DFT results

With DFT (r2SCAN), we obtain for the (100) surface plane of tetragonal NdOs4B4 (No. 86) (outermost layer B, subsurface B and Os) a surface energy of 2.50 J/m2.
With DFT (r2SCAN), we obtain for the (100) surface plane of orthorhombic MnFeCuGe2 (No. 51) (outermost layer FeGe2, subsurface MnCu) a work function of 4.65 eV.
With r2SCAN with HSE06 band edges, we obtain for Zr on Y's site in Y3AlO6 (Cmc21) (site 4a at 0 0.1 0, in the growth that favours it most) (remark: further charges may be stable) a formation energy with Fermi level in mid gap of -0.64 eV.
With r2SCAN+rVV10 with HSE06 band edges, we obtain for the S self-interstitial in orthorhombic BaTeS3 (No. 62) (remark: further charges may be stable) a unpaired electrons (charge +2) of 0.00, a unpaired electrons (charge 0) of 0.00, a unpaired electrons (charge -1) of 1 and a unpaired electrons (charge -2) of 0.00.
Calculations on H at an interstitial site in tetragonal ZnGa2Se4 (No. 111) (growth conditions giving the lowest defect formation energy) with r2SCAN with HSE06 band edges yield a formation energy with Fermi level in mid gap of 1.33 eV.
Calculations on Zr substituting for Y in monoclinic YSc5N6 (No. 12) (growth conditions giving the lowest defect formation energy) with r2SCAN with HSE06 band edges (remark: further charges may be stable; Its formation energy is below zero at every Fermi level, so either the crystal takes up this defect in bulk, or a competing phase that would limit it isn't listed) yield a formation energy with Fermi level in mid gap of -1.17 eV.
Calculations on a H–F defect pair (H_i–F_O) in tetragonal ZrSiO4 (No. 141) with hybrid DFT (HSE06) yield a metastable transition level above valence band (+2/+1) of 5.47 eV, a metastable transition level below conduction band (+2/+1) of 0.98 eV, a metastable transition level above valence band (+1/0) of 2.45 eV and a metastable transition level below conduction band (+1/0) of 4.00 eV.
With hybrid DFT (HSE06), we obtain for a tin–oxygen divacancy (V_Sn–V_O) in cassiterite (SnO2) (remark: the host may rearrange around v_O–v_Sn(+1); v_O–v_Sn can rearrange into a lower defect) a metastable transition level above valence band (+1/0) of 1.84 eV and a metastable transition level below conduction band (+1/0) of 1.00 eV.
Calculations on Li on Zn's site in ZnBe2Se3 (Cc) with hybrid DFT (HSE06) yield a transition level above valence band (0/-1) of 0.10 eV and a transition level below conduction band (0/-1) of 3.43 eV.
With DFT (r2SCAN), we obtain for the (001) surface of GdPd2Ge2 (I4/mmm) (ending in half a plane of Gd over Ge) an outer atoms move out from slab middle (Gd) of -0.45 Å.
Calculations on Si substituting for B in triclinic Pr2MoB2O9 (No. 2) (Wyckoff site 2i, x = 0.24, y = 0.75, z = 0.84) with r2SCAN with HSE06 band edges yield a unpaired electrons (charge +1) of 0.00 and a unpaired electrons (charge 0) of 1.
Calculations on LiSO3Cl (C2/m) with r2SCAN+rVV10 yield an energy of formation of -1.60 eV/atom.
With hybrid DFT (HSE06), we obtain for Li substituting for Sr in tetragonal SrZnF4 (No. 88) a transition level above valence band (+1/0) of 0.61 eV, a transition level below conduction band (+1/0) of 7.00 eV, a transition level above valence band (0/-1) of 0.89 eV and a transition level below conduction band (0/-1) of 6.71 eV.
With DFT (r2SCAN), we obtain for a random solid solution of (Lu0.65Bi0.35)2Sn2O7 (No. 227) a volume of 12.9 Å³/atom.
Calculations on the (011) surface plane of orthorhombic Ho6Ni2Sn (No. 71) (outermost layer half a plane of Sn, subsurface Ho) with DFT (r2SCAN) yield a tensile surface stress averaged over directions of 1.1 N/m.
Calculations on H at an interstitial site in monoclinic Tl3BSe3 (No. 11) (growth conditions giving the lowest defect formation energy) with r2SCAN+rVV10 with HSE06 band edges yield a formation energy with Fermi level at valence band top (charge +1) of 0.76 eV and a formation energy with Fermi level at valence band top (charge -1) of 1.45 eV.